At the HSE06 level, hafnium aluminum silicide (HfAl$_{2}$Si) (I$\bar{4}$m2) (remark: doubtful: it includes the strain energy of another functional's geometry) shows a formation energy of -0.40 eV/atom.

At the r2SCAN level, Al5PSb4 (I-4) shows a formation energy of -0.33 eV/atom.

At the r2SCAN level, Li2BeSnTe4 (I-4) shows a formation energy of -0.65 eV/atom.

At the r2SCAN level, BaCdO2 (P3121) shows a formation energy of -1.99 eV/atom.

At the HSE06 level, strontium lanthanum germanide (SrLaGe$_{4}$) (I$\bar{4}$m2) (remark: doubtful: it includes the strain energy of another functional's geometry) shows a formation energy of -0.60 eV/atom.

According to AM05, Mg$_{2}$GeO$_{4}$ (I$\bar{4}$2m) has a formation energy of -2.17 eV/atom.

According to PBEsol, Ga$_{2}$Al$_{5}$As$_{5}$Bi$_{2}$ (R3m) has a formation energy of -0.24 eV/atom.

At the PBEsol level, MgZnSeTe (R3m) shows a formation energy of -0.78 eV/atom.